Calculated properties

| formula | case | theory | remark | result |
|---|---|---|---|---|
| heavily doped SiGe (F-43m) with 1.56% substitution of Si by Bi ([Bi] = 3.7×10²⁰ cm⁻³) | long-range-ordered alloy, regularly spaced neutral dopants, constrained to the pristine r2SCAN cell, no SO coupling | r2SCAN | not checked against measurements | penetration of the Fermi level into the conduction band 0.133 eV |
| the gas-phase dissociative ionization e⁻ + SiCl2(NH3) → SiCl(NH3)⁺ + Cl + 2 e⁻ | - | CCSD(T)//ωB97X-D3(BJ) | not checked against measurements | thermochemical reaction threshold ΔE(0 K) 10.58 eV |
| Si(110):H, one H on each top Si atom, after substituting Cl for 2.4 H per nm² | removal of one surface atom as SiCl2(g), cell area 1.25 nm² | rev-vdW-DF2//r2SCAN+rVV10 | not checked against measurements; an upper bound | E$_{removal}$ (easiest site found, any ligands from the surface) 4.91 eV |
| clean (110) facet of W | dichlorobis(cyclopentadienyl)hafnium adsorbed on a full inhibitor layer of acetic acid (bound by AcOH → C2H3O2* + ½ H2; 7.4 per nm²), 1.48 nm² supercell, gas pressure 10 Pa | transition-state theory on optB88-vdW//r2SCAN+rVV10 | not checked against measurements; with estimated vibrations | log10 of the equilibrium fractional coverage by the intact molecule at 250 °C, ignoring reactions -8.3 |